First-principles data

r²SCAN gives Ag diffusion along the coincidence interface of Cu(111) with Ta-terminated trigonal Ta2N(0001) (domain-matched at 13:9 surface unit cells, 13.9° twist, Ta<sub>2</sub>N carrying strains of -1.2% and -1.2%) (remark: this method missed its lab check; an idealized interface) an excess energy of Ag on a substitutional site over the most favorable Ag configuration there of 0.00 eV and an energy of the Ag_Cu–v_Cu pair above the most favourable Ag configuration there of 0.20 eV.

r²SCAN gives Ag diffusion in bulk fcc Rh (remark: this method missed its lab check) an excess energy of Ag on a substitutional site over the most favorable Ag configuration there of 0.00 eV and an energy of the Ag_Rh–v_Rh pair above the most favourable Ag configuration there of 1.62 eV.